Calculated properties

At the WC level, monoclinic Al1 B1 Ga1 In1 Sb4 (No. 6) (remark: doubtful: it includes the strain energy of another functional's geometry) shows a mixing energy relative to InGaAl2Sb4 and InGaB2Sb4 in the Amm2 structure of 35.28 meV per atom.